At the DFT (r2SCAN) level, the (10-1) facet of YZr₄O₉ [P1] (outermost layer 4 O, subsurface Zr, from the bulk band edges) shows an ionization energy of 2.95 eV. According to DD-RSH-CAM, I vacancy in TaI2Cl3 [P-1] (site 2i at 0.5 0.61 0.35) (remark: further charges may be stable) has a transition level above valence band (+1/0) of 1.82 eV, a transition level below conduction band (+1/0) of 1.51 eV, a transition level above valence band (0/-1) of 2.82 eV and a transition level below conduction band (0/-1) of 0.52 eV. According to r2SCAN+rVV10, the (001) facet of AgCuSnTe₃ [P2₁/m] (outermost layer AgTe₂, subsurface Sn) has a work function of 4.59 eV. At the DFT (r2SCAN) level, dilute Mg substituting for W in delta-WC shows a heat of solution at saturation of 3.65 eV and a change of volume of 1.4 Å³ per solute atom. At the r2SCAN with HSE06 band edges level, a missing O atom in 2H-CuInO₂ (in the growth that favours it most) (remark: further charges may be stable) shows a formation energy with Fermi level at valence band top (charge 0) of 2.51 eV. According to DFT (r2SCAN), the (010) surface of Sr2SmSbO6 [P21/c] (ending in O over O and SrO) (remark: 4f levels left out) has a filled surface states above valence top of 0.63 eV, an empty surface states below conduction bottom of 1.09 eV and a tensile surface stress averaged over directions of 0.7 N/m. According to r2SCAN+rVV10, a neutral missing Te atom in Cu₂GeTe₃ [Imm2] (site 2b at 0 0.5 0.24, Te-rich) has a formation energy of 1.54 eV. At the r2SCAN with HSE06 band edges level, a missing Nb atom in BiNbO₄ [P-1] (site 2i at 0.26 0.67 0.18) (remark: further charges may be stable) shows a unpaired electrons (charge -1) of 2 and a unpaired electrons (charge -5) of 0.00. According to DFT (r2SCAN), the (103) facet of CaMnFeP₂ [I-4m2] (outermost layer Fe, subsurface P) has a work function of 3.90 eV. According to r2SCAN+rVV10 with HSE06 band edges, antisite Ge on the La sublattice in TlLaGeSe₄ [Pbca] (remark: further charges may be stable) has a transition level above valence band (+1/-1) of 0.26 eV and a transition level below conduction band (+1/-1) of 1.73 eV. According to DD-RSH-CAM, N substituting for O in MgCd₂ZnO₄ [Imma] (site 8i at 0.23 0.25 0.49) has a transition level above valence band (+1/0) of 1.27 eV, a transition level below conduction band (+1/0) of 1.63 eV, a transition level above valence band (0/-1) of 1.82 eV and a transition level below conduction band (0/-1) of 1.08 eV. According to DFT (r2SCAN), a neutral missing O atom in orthorhombic BiB₃O₆ (site 4a at 0.21 0.31 0.54, O-rich) has a formation energy of 5.18 eV. At the r2SCAN+rVV10 with HSE06 band edges level, F substituting for O in GeO [Pca2₁] shows a unpaired electrons (charge +1) of 0.00, a unpaired electrons (charge 0) of 1 and a unpaired electrons (charge -1) of 0.00. At the r2SCAN with HSE06 band edges level, Al substituting for Si in thortveitite-type In₂Si₂O₇ (remark: further charges may be stable) shows an emission width at 300 K (electron capture at charge 0) of 0.69 eV. At the hybrid DFT (HSE06) level, a vacancy of Si next to interstitial H in Si2N2O [Cmc21] (remark: the host may rearrange around v_Si–H_i(+1); a lower state of v_Si(+1) may be missing; v_Si can rearrange into a lower defect) shows a binding energy (positive if they attract) (Fermi level at the valence band's top) of 0.93 eV. According to hybrid DFT (HSE06), the (112) surface of scheelite LuNbO4 [I41/a] (ending in O over 2 O, from the bulk band edges) has an electron affinity of 3.21 eV.